Calculated properties

Compound	Case	Theory	Remark	Result
ethylenediamine-assisted hydrolysis of the Si–N bond in the silicon nitride cluster model Si(OH)3-N(SiH3)2 in aqueous solution	3 further explicit waters, etchant at 1 mol/L, associative path	PBE0-D3(BJ)/SMD//B3LYP-D4	this method missed its lab check; the change with temperature is unreliable; ωB97M-V's Si-N barriers are far below those from measured etch rates	log10 of the Eyring rate per bond in s⁻¹ (80 °C, 1 mol/L of etchant) 2.3
Si-O scission by OH⁻(aq) in Si(CH3)3-OSi(OH)3 (silylated oxide/low-k cluster model)	3 further explicit waters, etchant at 1 mol/L, associative path	r²SCAN-D4/SMD//B3LYP-D4	this method missed its lab check; the change with temperature is unreliable	log10 of the Eyring rate per bond in s⁻¹ (80 °C, 1 mol/L of etchant) -0.2
Si nitride Si-N bond cleavage by F⁻ (Si(NHSiH3)F2-NHSiH3 cluster, water as solvent)	3 further explicit waters, etchant at 1 mol/L, associative path	DLPNO-CCSD(T)/CBS//B3LYP-D4 plus ωB97M-V/SMD solvation	this method missed its lab check; the change with temperature is unreliable; ωB97M-V's Si-N barriers are far below those from measured etch rates	log10 of the Eyring rate per bond in s⁻¹ (80 °C, 1 mol/L of etchant) 2.0
aqueous cleavage of the Sn-O bond of Sn(CH3)(OH)2-OSn(OH)2CH3 (a cluster model of a tin-oxo resist) by H2PO4⁻	3 further explicit waters, etchant at 1 mol/L, a path on which the metal first binds the new group	r²SCAN-D4/SMD//B3LYP-D4	this method missed its lab check; the change with temperature is unreliable; the metal has fewer neighbors than in many solids, so may react far more easily than its film; the metal may hold too few waters; ωB97M-V's barriers on metals are below measured ones; forms with a further bridge, which can be much lower, were left out	log10 of the Eyring rate per bond in s⁻¹ (80 °C, 1 mol/L of etchant) 6.5; log10 of the Eyring rate per bond in s⁻¹ (160 °C, 1 mol/L of etchant) 7.7